Simulation summary

crystal, system, theory, remark, Φ_(surface+adsorbate) [eV]
adsorbate-free Cu (111) facet, "intact adsorbed SiH3Cl, coverage 1.14 per nm²", r²SCAN on r²SCAN+rVV10 geometries, "at best metastable, as a reacted form is lower", 4.70
Si-terminated bare CoSi2(111) surface (outermost trilayer Si-Co-Si), "intact adsorbed benzene, coverage 0.91 per nm²", r²SCAN on r²SCAN+rVV10 geometries, -, 3.99